Ca4MnTe5 (No. 82) by r²SCAN+rVV10 → lowest optical vibration at Γ 40 cm⁻¹